DFT results

1. a shorted capacitor of polar (Pca21) Hf0.5Zr0.5O2 (111) between N-ended MoN(0001) electrodes, 6 cation planes thick, ordered alloy, NiAs-type MoN strained to fit the film, abrupt single-domain model, polarization counted from cubic fluorite, at the interface that the polarization points toward: r2SCAN+rVV10 (remark: not checked against measurements; the electrode is strained by up to 5.4%; an electrode reconstructed) number of contacts per unit area between film Hf and electrode Mo atoms 8.8 per nm², minimum Hf(film)–Mo(electrode) interatomic distance d_min 3.68 Å, mean interfacial bond length between film Hf and electrode Mo 3.76 Å
2. a-In–Ga–Zn–O with cation ratio In:Ga:Zn = 3:1:1, O atom (bonded to 1 In and 2 Ga; 3.10 Å from the defect) at an O vacancy holding two H (charge 0; as two H on metals; the missing O was bonded to 3 In and 1 Ga; nearest metals Ga at 1.8 Å, In at 2.3 Å, In at 2.7 Å, In at 2.7 Å and In at 3.4 Å): LAK on r2SCAN geometries (remark: such values missed their lab check; a learned potential made the glass) ¹⁷O quadrupolar coupling constant C_Q 4.55 MHz
3. dried amorphous SiO2, with strained, exposed Si and 1.4 free OH per nm², C atom (bonded to 3 H and C) of intact adsorbed EtSH, coverage 0.69 per nm²: PBEsol ΔSCF on r2SCAN+rVV10 geometries (remark: its lab check passed, but had no case like this; one small patch, and a learned potential made the glass; the surface is metastable, as it has a lower form; at best metastable, as a reacted form is lower) C 1s XPS binding energy referred to the vacuum level of the surface before adsorption and calibrated to a single measured peak 291.27 eV
4. amorphous Al2O3 (7.2 OH per nm²) with Ru(tmm)(CO)3 chemisorbed as O-Ru(CO)3(tmm·H)* via H transfer from O-H* to the tmm ligand, reaction Ru(CO)3(tmm·H)* + H2 → RuH(CO)3* + tmm·H2, 1.11 nm² cell, gas at 10 Pa: transition-state theory on rev-vdW-DF2//r2SCAN+rVV10 (remark: not checked against measurements; one patch of a glass that a learned potential made; the precursor's own reaction is doubtful; the slab has a lower form) log10(r_net / s⁻¹) per site at 150 °C, competing reactions neglected -12.2, log10(r_net / s⁻¹) per site at 250 °C, competing reactions neglected -9.2, log10(r_net / s⁻¹) per site at 350 °C, competing reactions neglected -7.2, log10(r_net / s⁻¹) per site at 450 °C, competing reactions neglected -5.8
5. wurtzite-structure GaN containing 8.33 at.% calcium and 8.33 at.% titanium relative to total cations, stress-free, one quasi-random Ga40Ca4Ti4N48 cell: DFT-HSE06 (remark: not checked against measurements) static dielectric tensor component ε11 = ε22 at constant strain (3 ∥ c) 10.34, static k value along c at fixed strain 12.77
6. a-In–Ga–Zn–O with cation ratio In:Ga:Zn = 1:3:2, O atom (neighbours Zn at 1.90 Å (which has 3 O), Ga at 2.02 Å (5 O), Ga at 2.13 Å (5 O), In at 2.19 Å (6 O); 3.63 Å from the defect) at interstitial H (charge -1; as H on metal; nearest metals Ga at 1.6 Å, Ga at 2.4 Å, Zn at 2.4 Å, Ga at 2.8 Å and Zn at 2.9 Å): r2SCAN ΔSCF (remark: not checked against measurements; a learned potential made the glass; usually not the lowest form at this charge; includes a lasting rearrangement of the glass; without the cell's charged background, about 0.2 eV higher per unit of positive charge) core-electron binding energy shift ΔCEBE of O 1s from the O mean in the defect-free film 0.05 eV
7. non-crystalline InGaZnO4 formed by cooling at 270 kelvin per picosecond, O atom (bonded to 1 In, 1 Ga and 2 Zn; 3.70 Å from the defect) at an O vacancy holding two H (charge +2; as one H on metal and a hydroxyl; the missing O was bonded to 2 In and 2 Ga; nearest metals Ga at 1.8 Å, In at 2.0 Å, Ga at 2.4 Å, In at 2.6 Å and In at 3.7 Å): DFT-r2SCAN (remark: such values missed their lab check; a learned potential made the glass) ¹⁷O quadrupolar coupling constant C_Q 2.74 MHz, asymmetry ηQ of the quadrupole coupling tensor 0.58
8. wurtzite-structure AlN containing 16.7 at.% magnesium and 8.33 at.% tantalum relative to total cations, (0001) film at +1% biaxial strain, one quasi-random Al36Mg8Ta4N48 cell: DFT-PBEsol (remark: not checked against measurements) static dielectric tensor component ε11 = ε22 at constant strain (3 ∥ c) 9.23, static k value along c at fixed strain 11.55
9. B33 TiNi (space group Cmcm), r2SCAN structure, axes a < c < b: LAK average Fermi velocity 3.87 ×10⁵ m/s
10. P_Te defect in a free-standing GaTe monolayer: rev-vdW-DF2 (remark: such values missed their lab check) (0/+) defect level above the top of the valence band -0.13 eV, (0/+) defect level below the bottom of the conduction band 1.58 eV, position of the +1/0 defect transition level relative to E_vac -5.62 eV, (-/0) defect level above the top of the valence band 0.63 eV, (-/0) defect level below the bottom of the conduction band 0.82 eV, position of the 0/-1 defect transition level relative to E_vac -4.87 eV
11. gas-phase EI fragmentation SiH(NiPr2) + e⁻ → [NiPr2]⁺ (rearrangement ion) + SiH + 2e⁻: B2GP-PLYP-D3(BJ)//ωB97X-D3(BJ) (remark: not checked against measurements) 0 K thermochemical threshold energy 9.08 eV
12. boron at a Σ3 (112)[1-10] symmetrical tilt grain boundary in face-centered cubic iridium, interstitial, 5.52 solute atoms per nm²: LAK + Landauer transport (remark: the same calculation in r2SCAN missed its lab check on pure metals' clean boundaries; may not be converged) ΔRA relative to the clean boundary -0.053 fΩ m², RA 0.550 fΩ m², mean probability of electron backscattering at the interface 51.9 %, ballistic Landauer conductance per unit area 0.9446 ×10¹⁵ S/m²
13. free-standing HfO2 slab (parent phase: polar orthorhombic Pca21, orientation: (011), cation layers: 4), polar axis c, with 1 × (OH⁻ added on the positive face and H⁺ added on the negative face) per 37 Å² cell: r2SCAN+rVV10 (remark: not checked against measurements) mean metal–ligand bond distance ⟨d⟩ in metal layer 1 numbered from the positive polar face 2.075 Å, mean metal–ligand bond distance ⟨d⟩ in metal layer 2 numbered from the positive polar face 2.124 Å, mean metal–ligand bond distance ⟨d⟩ in metal layer 3 numbered from the positive polar face 2.134 Å, mean metal–ligand bond distance ⟨d⟩ in metal layer 4 numbered from the positive polar face 2.075 Å
14. α-Ge, Be_{Ge}, in the growth that favours it most, with chemical potentials relative to the elements of 0 eV for Be and 0 eV for Ge: r2SCAN with HSE06 band edges + a hydrogenic model with r2SCAN's band mass (remark: an unsure finite-size correction; not checked against measurements) formation energy E_f of the defect with charge 0 for a Fermi level at the top of the valence band 1.26 eV, formation energy E_f of the defect with charge -1 for a Fermi level at the top of the valence band 1.27 eV
15. loss of one F atom from adsorbed RuF4 to the surface, forming RuF3* and F*, on Al-terminated RuAl(100): r2SCAN+rVV10//rev-vdW-DF2 (remark: this method puts whole depositions too far uphill) ΔE_rxn (species adsorbed separately) 0.58 eV
16. Al2O3 on In3GaZn2O8 (both amorphous), added F atom (bonded to 3 In at 2.20 to 2.27 Å; 6.8 Å into the amorphous In3GaZn2O8 from the interface) at an O vacancy with added 2 F (charge 0; 6.6 Å into the amorphous In3GaZn2O8 from the interface) in a stack: PBEsol ΔSCF on HSE06 geometries (remark: atoms' shifts narrowly missed their lab check; one small model of the interface; includes a wider rearrangement of the stack) F 1s binding energy relative to the valence band maximum of amorphous In3GaZn2O8, calibrated to one measured peak 683.30 eV
17. equilibrium in water between reactants [MoO3(OH)]⁻ + H2O2 and products [MoO2(O2)(OH)]⁻ + H2O, ligand, in any protonation state: peroxide: ωB97M-V/C-PCM//B3LYP-D4 with no outer waters (remark: not checked against measurements, and ωB97M-V/SMD's mean absolute error on binding constants is 8.1 log units) log_10 K (25 °C) 5.3
18. dissociative electron ionisation of an isolated AlF2I molecule giving neutral AlFI, F⁺ and 2 outgoing electrons: B2GP-PLYP-D3(BJ)//ωB97X-D3(BJ) (remark: not checked against measurements) 0 K thermochemical threshold energy 23.86 eV
19. In2PdSr (space group #63), r2SCAN structure, axes a < c < b: DFT-PBEsol areal ballistic conductance for transport normal to the (001) plane 0.480 ×10¹⁵ S/m², areal ballistic conductance for transport normal to the (100) plane 0.409 ×10¹⁵ S/m², areal ballistic conductance for transport normal to the (010) plane 0.377 ×10¹⁵ S/m², areal ballistic conductance for transport normal to the (110) plane 0.409 ×10¹⁵ S/m², areal ballistic conductance for transport normal to the (101) plane 0.427 ×10¹⁵ S/m², areal ballistic conductance for transport normal to the (011) plane 0.468 ×10¹⁵ S/m²
20. the reaction Rh(CH3)F5* → RhF5* + CH3* on Al/Rh-terminated RhAl(110): optB88-vdW//rev-vdW-DF2 (remark: this method puts whole depositions too far uphill) ΔE_rxn (species adsorbed separately) -1.27 eV
21. MeCp/Rh(111) adlayer, 1.01 nm² cell: optB88-vdW//rev-vdW-DF2 (remark: not checked against measurements) integral formation energy per adsorbate at 1.0 nm⁻², CH4(g)/H2(g) references 4.12 eV, integral formation energy per adsorbate at 2.0 nm⁻², CH4(g)/H2(g) references 4.23 eV, integral formation energy per adsorbate at 3.0 nm⁻², CH4(g)/H2(g) references 4.56 eV
22. amorphous In-Zn mixed oxide with a molar In-to-Zn ratio of 5:1, In atom (bonded to 5 O at 1.99 to 2.32 Å), defect-free, quenched sample 1: DFT-r2SCAN (remark: such values missed their lab check, which had only other elements; a learned potential made the glass; the sign means little, as η is near 1) ¹¹⁵In nuclear quadrupole coupling constant (C_Q) 135 MHz, asymmetry ηQ of the quadrupole coupling tensor 0.96
23. hydroxylated monoclinic ZrO2(-111), with 4.5 bridging OH per nm², reaction MoO2Br2 → MoO2Br* + Br*, 1.33 nm² cell: rev-vdW-DF2//r2SCAN+rVV10 (remark: r2SCAN+rVV10 missed its lab check on barriers; an approximate top, which may be no true saddle; an unconfirmed saddle) ETS relative to the separated reactants -2.15 eV
24. the gas-phase reaction CF2CCHC(CF2)OH → CF2CCC(CF2)OH + H: r2SCAN+rVV10//PBE0-D3(BJ) (remark: not checked against measurements) ΔH_298K of reaction 357.5 kJ/mol
25. clean Cu(111) surface, C atom (in C6H6N; bonded to H and 2 C; one of 4 alike) of the adsorbed product of the step aniline → NHPh* + H* (aniline dissociates at a bond to H), coverage 1.14 per nm²: RPBE ΔSCF on r2SCAN+rVV10 geometries (remark: its lab check passed, but had no case like this; the product may have lower forms) C 1s binding energy (referenced to the Fermi level, calibrated to one measured line) 284.15 eV
26. otherwise hydrogen-terminated Si(001) 2x1 surface, reaction SiH2Cl* + H* → SiH2* + HCl(g) (elimination from an adsorbed fragment; the group's Cl leaves with the other site's H, and its Si atom bonds to that site) at neighbouring atoms of two dimers in one row (Si-SiH2Cl and Si-H), 2.36 nm² cell: ωB97M-V//r2SCAN+rVV10 with a CCSD(T) cluster correction (remark: not checked against measurements) E_rxn to fully separated products 2.12 eV, ΔE(ads. products), pre-desorption reaction energy 1.94 eV, desorption energy of the gaseous product 0.18 eV
27. gas-phase reaction TiI4 + SiH4 → TiHI3 + SiH3I: ωB97M(2)//PBE0-D3(BJ) (remark: not checked against measurements; the saddle lies below the separated products) ΔH‡ (298 K), one step, relative to separated reactants 121.3 kJ/mol
28. second transition state for cleavage of the Ge–Si bond in the SiGe cluster model Ge(SiH3)2(OH)-SiH3 by OH⁻ in water, 3 further explicit waters, etchant at 1 mol/L, direct path with no adduct; at this point: H transfer: ωB97M-V/SMD//B3LYP-D4 q_IAO(central Ge) 0.82 e, net atomic charge of the leaving Si from IAO population analysis 0.01 e
29. electron-impact ion-pair formation from gas-phase NbCl5(AsH3) producing NbCl5⁻ and AsH3⁺: ωB97M-V//ωB97X-D3(BJ) (remark: not checked against measurements; far from the other functionals) 0 K thermochemical threshold energy 6.71 eV
30. Ti replacing Zn, plus added H, near the interface of an amorphous HfO2 layer on amorphous InGaZn4O7, 2.0 Å into the amorphous InGaZn4O7 from interface 1: DFT-r2SCAN (remark: one site in one model; an unsure charge correction; not checked against measurements) E_reaction (passivation, H2 reservoir) at EF = E_midgap of amorphous InGaZn4O7, negative for exothermic -1.50 eV
31. Mo (space group #229), under a constant hydrostatic pressure of 8 GPa, in tension along [111], other stresses relaxed, stress and strain counted from the hydrostatic state: DFT-r2SCAN enthalpy per atom at 1% tensile strain relative to zero strain 1.4 meV atom⁻¹, enthalpy per atom at 2.5% tensile strain relative to zero strain 8.3 meV atom⁻¹, enthalpy per atom at 5% tensile strain relative to zero strain 31.4 meV atom⁻¹, enthalpy per atom at 7.5% tensile strain relative to zero strain 66.4 meV atom⁻¹, enthalpy per atom at 10% tensile strain relative to zero strain 110.9 meV atom⁻¹, enthalpy per atom at 12.5% tensile strain relative to zero strain 162.1 meV atom⁻¹
32. wurtzite AlN with 8.33% Sc on the cation sublattice, (0001) film at 0% biaxial strain, one quasi-random Al44Sc4N48 cell: DFT (LDA) (remark: not checked against measurements) static dielectric tensor component ε11 = ε22 at constant strain (3 ∥ c) 8.50, static k value along c at fixed strain 10.41